[HSE06 on r²SCAN geometries] amorphous InGaZnO4, O atom (bonded to 1 In, 2 Ga and 2 Zn at 1.95 to 2.52 Å), defect-free, quenched sample 6 (remark: such values missed their lab check; a learned potential made the glass): quadrupole coupling C_Q of ¹⁷O = 1.57 MHz